Computed values

cubic VFe2Cd in Fm-3m by LDA → volume 12.3 Å^3/atom
trigonal ScGaN2 in P3m1 by PET-OMat-S (machine-learned potential) → volume 13.2 Å^3/atom